Calculated properties

gaseous SiMe(NEt2), name: (diethylamido)(methyl)silicon
functional: ωB97M-V//ωB97X-D3(BJ)
remark: not checked against measurements
vertical ionization energy: 7.90 eV
adiabatic ionization energy: 7.43 eV

non-crystalline SiO2 with 4.1 surface OH groups per square nanometer, reaction O-H* + Hf(MeCp)2Me(OMe) → O-Hf(MeCp)2(OMe)* + CH4 (Hf(MeCp)2Me(OMe) = methoxo(methyl)bis(methylcyclopentadienyl)hafnium) at a full inhibitor layer of (dimethylamino)trimethylsilane (bound by SiMe3(NMe2) + H* → SiC3H9* + C2H7N; 2.8 per nm²), less one molecule per cell,, 1.45 nm² cell, gas at 10 Pa
functional: transition-state theory on rev-vdW-DF2//r2SCAN+rVV10
remark: not checked against measurements; one patch of a glass that a learned potential made; the slab has a lower form; with estimated vibrations
log10 of the net rate per site in s⁻¹, ignoring competing reactions (150 °C): -10.4
log10 of the net rate per site in s⁻¹, ignoring competing reactions (250 °C): -9.2
log10 of the net rate per site in s⁻¹, ignoring competing reactions (350 °C): -8.3

parallel-stacked SnS2 (top)/GaSe (bottom) bilayer in the AbbA BcA configuration, sites lettered from the bottom, anions in capitals, strained to a common lattice
functional: rev-vdW-DF2
remark: not checked against measurements
valence band maximum relative to the vacuum above: -6.128 eV
conduction band minimum relative to the vacuum above: -5.531 eV

Cu2O(100) with bridging OH at an areal density of 5.6/nm², standing in for copper's native oxide, butylphosphonic acid adsorbed, 1.43 nm² cell
functional: r2SCAN+rVV10
shortest distance from the molecule's H to the surface's O: 1.61 Å
shortest distance from the molecule's O to the surface's H: 1.75 Å
elongation of the molecule's most stretched O-H bond on adsorption: 4 %
net Bader charge of the adsorbed molecule: -0.05 e